{"compound": "gas-phase DI channel e⁻ + GeF₂Br → 2e⁻ + GeFBr⁺ + F", "method": "PBE0-D3(BJ)//ωB97X-D3(BJ)", "remark": "not checked against measurements", "thermodynamic threshold (T = 0 K) [eV]": 13.36}